DFT results

ordered Ge₀.₄Si₀.₆ (#12) by DFT (PBE) → lattice constant a 6.837 Å, lattice constant b 3.947 Å, lattice constant c 16.29 Å
MoW₃Se₅STe₂ (#6) by r2SCAN+D3(BJ) → mean electron effective mass 0.70 m_e